DFT results

| Compound | System | Theory | Remark | Lattice thermal conductivity at 300 K (with only the defect's force-constant change) [W/(m K)] |
|---|---|---|---|---|
| 4H-SiC | Li replacing Si, 4H, Si(k) site, q = -3, defect concentration 1×10²⁰ cm⁻³, free-carrier scattering neglected, directionally averaged | HSE06 (partly with r2SCAN force constants) + T-matrix and Boltzmann transport | the same calculation in r2SCAN missed its lab check on dopants that give free carriers; the defect's scattering is probably a little low | 255 |